DFT results

When Gaᵢ (q = 0) in ordered In₀.₅Ga₀.₅N in Cm (vs. pure elements, 36 atoms/cell) is calculated with PBEsol (remark: doubtful: it includes the strain energy of another functional's geometry), the formation energy E_f is 5.33 eV.
We ran PBEsol on Pt_{Ti} (q = 0) (11-fold site) in Ti₂PtNiSi₂ in Pmn2₁ (vs. pure elements, 24 atoms/cell) and found that its formation energy E_f is 1.67 eV.